Calculated properties

compound; symmetry; system; method; remark; result; experiment
tetragonal Hf3S8Zr; P-4m2; -; TPSS; -; harmonic average of the effective mass of holes over crystal directions 0.400 m₀; -
rhombohedral BiSbSeTe2; R3m; -; PBEsol+D3(BJ); -; volume per atom 30 A^3/atom; -
monoclinic InN4Sc2Y; P2/m; -; PBEsol; -; "a-axis length 5.613 angstrom; lattice parameter b 3.270 angstrom; lattice parameter c 5.681 angstrom; density 5.921 g/cc; ⟨d_NN⟩ 2.270 angstrom; ∠(a, c) of the conventional cell 109.9 °"; -
orthorhombic CrO6W; Pmm2; -; PBEsol; -; volume per atom 13 A^3/atom; -
trigonal Al3Ga3N5P; P3m1; -; PBEsol; -; volume per atom 12 A^3/atom; -
hexagonal N5Ta4W; P-6m2; +2% axial strain in the [0001] direction; r²SCAN; -; calculated band-gap energy 0.0 eV; -
orthorhombic C2GePb3; Imm2; -; PBE+D3(BJ); doubtful: it includes the strain energy of another functional's geometry; formation enthalpy 1.2 eV atom⁻¹; -
KTaO3; Pm-3m; -; GW (G0W0@PBE); -; calculated band-gap energy 3.2 eV; band gap 3.6 eV (perovskite)